We ran HSE06 hybrid DFT on O on C's site next to a vacancy of Si in 3C-SiC (F-43m) (3C polytype, charge +1, spin 3/2, about C3v symmetry, nucleus: C with 4 Si at 1.88 to 1.89 Å, 2.92 Å from the atom with the most spin, mean of 6 alike) (remark: a state with opposed spins is lower; not HSE06's ground state) and found that its isotropic ¹³C hyperfine coupling constant is 5.96 MHz, its anisotropic ¹³C HFC A_aniso (A∥ = A_iso + 2A_aniso) is 1.57 MHz, its net spin within the atom's Voronoi cell is 0.042 electrons, its s-orbital spin population in the atom's PAW sphere is 0.003 electrons and its p contribution to the site's PAW-sphere spin magnetisation is 0.023 electrons.